OsN$_{3}$O$_{3}$Br (P6$_{3}$mc, hexagonal); HSE06+D3; calculated band gap E$_{g}$: 2.15 eV
LiNaAl2Se4 (Pmm2); M06-SX; calculated band gap E$_{g}$: 3.04 eV
hexagonal WVS2Te2 (P-6m2), in the ferromagnetic phase; LDA; calculated band gap E$_{g}$: 0.00 eV
WInO$_{4}$ (P-3m1, trigonal), -1% biaxial strain in the (10-10) plane; mBEEF; calculated band gap E$_{g}$: 4.24 eV